{"compound": "(100) surface of β-ZrF₄ with one ZrF₄ unit added", "system": "reaction Zr(hfac)* + F* + Hhfac(g) → Zr(hfac)2* + HF(g) at the added Zr atom (originally bonded to 6 F), cell area 1.54 nm²", "method": "ωB97M-V//r²SCAN+rVV10", "remark": "not checked against measurements", "reaction energy of the ligand's uptake [eV]": -0.48}
{"compound": "amorphous HfO2 with 6.7 F per nm²", "system": "reaction Hf* + F* + HCOOH(g) → Hf(HCOO)* + HF(g) at a top Hf atom (originally bonded to 5 F and 1 O), 1.19 nm² cell", "method": "r²SCAN+rVV10", "remark": "not checked against measurements; one patch of a glass that a learned potential made; the surface is metastable, as it has a lower form", "reaction energy of the ligand's uptake [eV]": -0.20}
{"compound": "fluorinated wurtzite ZnO(10-10), with 11.9 F per nm²", "system": "reaction Zn(hfac)* + F* + Hhfac(g) → Zn(hfac)2* + HF(g) at a top Zn atom (originally bonded to 4 F and 1 O), 1.34 nm² cell", "method": "ωB97M-V//r²SCAN+rVV10", "remark": "not checked against measurements; the surface is metastable, as it has a lower form", "reaction energy of the ligand's uptake [eV]": -0.66}
{"compound": "fluorinated β-Ga2O3(010), with 11.6 F per nm²", "system": "reaction Ga* + PEt3(g) → Ga(PEt3)* at a top Ga atom (originally bonded to 3 F and 2 O), 1.37 nm² cell", "method": "ωB97M-V//r²SCAN+rVV10", "remark": "not checked against measurements; the surface is metastable, as it has a lower form", "reaction energy of the ligand's uptake [eV]": -2.57}